Calculated properties

HSE06 on r2SCAN geometries run on amorphous In2O3, H atom (of a hydroxyl; nearest O at 0.992 and 1.74 Å; its O has In at 2.15 Å (which has 6 O), In at 2.25 Å (6 O), In at 2.27 Å (6 O)) at interstitial H (charge +1; as a hydroxyl; nearest metals In at 2.6 Å, In at 2.6 Å, In at 2.6 Å, In at 2.7 Å and In at 2.8 Å) (remark: such values missed their lab check, which had only other elements; a learned potential made the glass) finished: electric quadrupole coupling constant C_Q of the ²H nucleus = 0.212 MHz, asymmetry parameter η of the electric field gradient tensor = 0.04
PBEsol on HSE06 geometries run on cassiterite (SnO2), nitrogen–nitrogen complex (N_O–N_O), charge -1, spin 1/2, about Cs symmetry, nucleus: Sn with 6 O at 2.04 to 2.07 Å, 4.7 Å from the atom with the most spin (remark: the isotropic part lacks core polarization) finished: Fermi contact term of the ¹¹⁹Sn hyperfine interaction = 29.5 MHz, axial component b of the tin-119 hyperfine tensor (A∥ = A_iso + 2b) = 0.50 MHz
HSE06 hybrid DFT run on H interstitial near the Ge(001) interface with Al2O3, 2.2 Å into the amorphous Al2O3 from interface 2, the lower (001) face of Ge against Al2O3, bonded to 1 O at charge +1, bonded to 1 O at charge -1 (remark: one site in one model; the H stays a proton, with its electrons on the stack's own atoms; this method missed its lab check; includes rebonding) finished: mass-weighted displacement ΔQ between charge states +1 and -1 = 15.1 amu^½ Å
RPA@PBEsol//r2SCAN+rVV10 run on initially clean α-Al2O3(1-102) slab in which 4.1 oxygen atoms per nm² have each been exchanged for 2 Cl, reaction O(surface) + 2 HCl(g) → 2 Cl(surface) + H2O(g), lateral cell area of 1.22 nm² (remark: not checked against measurements; a rebuilt layer, which a real surface needn't reach) finished: mean reaction energy between zero coverage and this coverage = -0.99 eV
r2SCAN molecular dynamics run on SiGe (space group F-43m), recoiling Si atom, bonded to 4 Ge, 144-atom cell at 0 K, kicked along [-1 0.15 0.55], 46° from pointing at a bonded neighbour, on a line that passes 1.1 Å from the Ge atom 4.5 Å ahead (remark: not checked against measurements; may depend on the cell's size, as an interstitial ended nearer an image of its vacancy) finished: stored energy of the relaxed damage for a recoil energy of 61.6 eV = 8.29 eV
r2SCAN meta-GGA run on bixbyite Y2O3, fluorine–hafnium complex (F_O–Hf_Y), defect charge 0, Y site with CN = 6, host d(Y–O) = 2.25–2.33 Å (remark: such values missed their lab check) finished: O 1s initial-state CLS (binding-energy scale, perfect-crystal reference) of one atom at a distance of 2.4 Å from the defect centre = 0.35 eV, initial-state ΔE_B(O 1s), defective minus perfect crystal, for a single atom 2.9 Å from the defect centre (lower signed value of 2 site types there) = -0.25 eV, O 1s BE shift vs. defect-free bulk in the initial-state approximation (single atom 2.9 Å from the defect centre, higher-valued of 2 environments at this distance) = 0.43 eV, initial-state ΔE_B(O 1s), defective minus perfect crystal, for a single atom 3.1 Å from the defect centre (lower signed value of 2 site types there) = -0.14 eV, O 1s BE shift vs. defect-free bulk in the initial-state approximation (single atom 3.1 Å from the defect centre, higher-valued of 2 environments at this distance) = 0.29 eV, O 1s initial-state CLS (binding-energy scale, perfect-crystal reference) of one atom at a distance of 3.6 Å from the defect centre = 0.41 eV
DD-PBE0 on HSE06 geometries run on wurtzite AlN, germanium–vacancy complex (Ge_Al–V_N), charge -1, spin 1/2, about Cs symmetry, nucleus: Al with 4 N at 1.89 to 1.90 Å, 3.27 Å from the atom with the most spin, mean of 2 alike (remark: this charge is never the stable one; the sign means little, as η is near 1) finished: ²⁷Al C_Q = -1.91 MHz
r2SCAN+rVV10 run on cluster of 2 niobium atoms on a silanized, (101)-oriented α-cristobalite SiO2 substrate with 2.4 trimethylsilyloxy and 2.4 OH groups per square nanometre, most stable flat-lying geometry (remark: may include a change of the surface itself; an atom lies within the surface; the flat form isn't level) finished: min. d(Nb–Nb), intracluster = 2.11 angstrom, min. distance to a surface hydrogen atom = 2.20 angstrom, Bader net charge on the supported cluster (positive = electron-deficient) = 0.60 e, net Hirshfeld spin moment of the cluster = 0.0 μB, cluster adhesion energy referenced to the unrelaxed gas-phase cluster in its supported shape (positive means bound) = 1.48 eV
DD-r2SCAN run on rhombohedral AlLaO3, nitrogen–vacancy complex (N_O–V_La), lowest-energy structure taken separately for each charge (remark: rough, as the host's stress is far from linear; not checked against measurements) finished: Ω_rel for q = -3 with E_F at the valence-band maximum = 3.0 Å³, relaxation volume in charge state -3 with the Fermi level at the conduction band minimum = 6.9 Å³
HSE06 hybrid DFT run on ZrHfO4 (space group Pc), iron on the hafnium site (Fe_Hf), polar orthorhombic phase, Hf and Zr in alternate (001) planes, charge +1, spin 5/2, about C1 symmetry, nucleus: Fe with 6 O at 1.86 to 2.16 Å, part of the defect and with the most spin (remark: transition-metal guests' couplings missed their lab check; a lower, rearranged state exists; the orbital term is left out, and may be large) finished: ⁵⁷Fe principal HFCC (least of the three by magnitude) = -7.10 MHz, intermediate-magnitude eigenvalue of the iron-57 hyperfine A-tensor = -13.9 MHz, largest-magnitude principal component of A(⁵⁷Fe) = -14.7 MHz, core-polarization contribution to the ⁵⁷Fe isotropic hyperfine coupling constant = -25.4 MHz
r2SCAN+rVV10 run on bare GaN(10-10), etch step *NH2 + *NH → *N + NH3(g) (NH3 forming from NH2 and a neighbouring NH; once the site has reacted with 3 HBr), 0.99 nm² cell (remark: the initial surface may have a lower form) finished: E_HOMO (slab, before reaction, vs. vacuum) = -6.85 eV, energy of the lowest unoccupied state of the initial slab, referenced to vacuum = -4.77 eV
r2SCAN molecular dynamics run on initially clean W(110) with 1.2 O atoms added per nm², recoil ejection of W from the surface, W pushed directly away from the surface along its normal, 10 W-W and 1 W-O bonds holding it, 1.16 Å beneath the uppermost atom, 0.85 nm² cell at 0 K (remark: this method missed its lab check on differences between elements' cohesive energies; the free atom's calculated spin isn't the real one's; it probably has to squeeze past another atom) finished: minimum recoil energy for ejection = 10.9 eV, recoil-threshold to frozen-atom-removal energy ratio = 1.05
harmonic transition-state theory on rev-vdW-DF2 run on the reaction CH2CH(CH)O* + O* → CHCH(CH)O* + OH* on Ir(100) (remark: this method missed its lab check on barriers) finished: log10 of the site-normalized forward rate constant in s⁻¹ at unit coverages, 200 °C = 3.2, log10 of the site-normalized forward rate constant in s⁻¹ at unit coverages, 300 °C = 4.9, log10 of the site-normalized forward rate constant in s⁻¹ at unit coverages, 400 °C = 6.2, log₁₀(k_−1/s⁻¹), reverse step, per site with θ = 1 for each reacting adsorbate, T = 300 °C = 3.9
HSE06 hybrid DFT run on Al2O3/Al0.25Ga0.75N(0001) with N_O near the interface, interface 2, Al0.25Ga0.75N (000-1) (N face)/amorphous Al2O3, d = 2.9 Å into the Al2O3, site bonded to 3 Al atoms (remark: one site in one model; includes a wider rearrangement of the stack; not converged with the cell's size; its depth differs with its charge; this method missed its lab check) finished: (+3/+2) charge transition level above the VBM of Al0.25Ga0.75N = 0.49 eV, E_C − E_t (+3/+2, Al0.25Ga0.75N) = 3.23 eV, E_t − E_v (+3/+2), a-Al2O3 = 1.29 eV, energy from the +3/+2 transition level up to the amorphous Al2O3 CBM = 4.15 eV
r2SCAN+rVV10 run on Hf2Si2O5N2 glass, one H2 molecule, guest in the most stable position of one cell, its centre 2.54 Å from the nearest atom of the empty glass, nearest guest–host pair H–N at 2.41 Å (remark: not checked against measurements; a learned potential made the glass) finished: E_sol (vs. free gas, < 0 if bound) = -0.11 eV, zero-point correction to the dissolution energy = 0.12 eV
G0W0@ωB97X-D3(BJ)//ωB97X-D3(BJ) run on gaseous WCl3Br, name: bromotrichlorotungsten (remark: not checked against measurements) finished: vertical ionization energy from occupied level 7 (counted from the HOMO, degenerate levels as one) = 12.8 eV, vertical ionization energy from occupied level 8 (counted from the HOMO, degenerate levels as one) = 13.1 eV, vertical ionization energy from occupied level 9 (counted from the HOMO, degenerate levels as one) = 13.1 eV, vertical ionization energy from occupied level 10 (counted from the HOMO, degenerate levels as one) = 13.4 eV, vertical ionization energy from occupied level 11 (counted from the HOMO, degenerate levels as one) = 13.9 eV, vertical ionization energy from occupied level 12 (counted from the HOMO, degenerate levels as one) = 14.5 eV